## NaLiH₆Si₄O₁₂ in Cc
r²SCAN results
remark: doubtful: a label or description may not fit the structure that was computed
mean distance from Li to its 5 nearest neighbours: 2.163 Å